CaTa2O6 [P4/mmm]
functional: SCAN
remark: doubtful: it includes the strain energy of another functional's geometry
formation enthalpy: -3.26 eV atom⁻¹

trigonal ordered Mg₀.₅Hg₀.₂₅Cd₀.₂₅Te [P3m1]
functional: r²SCAN
incompressibility: 39 GPa

wolframite-type MnMoO₄, -2.25% biaxial (001) strain at constant perpendicular cell length
functional: HSE06
total magnetic moment per atom: 0.83 μB/atom

SrMnZnP [P4/nmm]
functional: HSE06
density of states within about 0.2 eV of the Fermi energy: 0.352 states/eV per atom
spin polarization near the Fermi level: -38.90 %
largest on-site spin moment: 4.331 Bohr magnetons

tetragonal CaFeNiSi₂ [I4̄m2]
functional: r²SCAN
formation enthalpy: -0.48 eV atom⁻¹

orthorhombic CaZrO3 [Pnma]
functional: G0W0+BSE
BSE refractive index at 589 nm: 2.084
observed: refractive index 2.06 (orthorhombic perovskite, at 589 nm, greatest principal value)

orthorhombic ZrCuAl [Imma], uniaxially strained by -1.5% along [010]
functional: PET-OMAD-S (machine-learned potential)
average volume per atom: 15.7 Å^3/atom

Pd5Al3 [Cmmm]
functional: PET-OMat-S (machine-learned potential)
Debye temperature from elastic constants: 367.1 K

rhombohedral Zr₂AuIn₃ [R3̄m]
functional: HSE12
calculated VBM–CBM gap: 0.00 eV

orthorhombic perovskite PbZrO₃ [Pbam], ε_biax = +3% in the (001) plane
functional: HSE06
calculated VBM–CBM gap: 3.85 eV

trigonal Co₃CuAl₂ [P3m1], at 1.5 gigapascals
functional: PBEsol
average volume per atom: 11.6 Å^3/atom

tetragonal La₃Ni₂N₆ [I4/mmm]
functional: PBEsol
remark: not the ground state; doubtful
incompressibility: 148 GPa

rhombohedral Cd₃Zn₄S₅Se₂ [R3m]
functional: PBEsol
hole effective mass (harmonic mean over directions): 0.399 m_0

tetragonal CaMnO₂ [P4/mmm], spin spiral with a rotation angle of 90°
functional: HSE06
total magnetic moment per atom: 0.00 μB/atom

HfZrTi2Ni2Ru2 [P-4m2]
functional: SevenNet-l3i5 (machine-learned potential)
average volume per atom: 15.8 Å^3/atom

tetragonal Fe₅Sn [P4/mmm]
functional: r2SCAN+rVV10
formation enthalpy: 0.11 eV atom⁻¹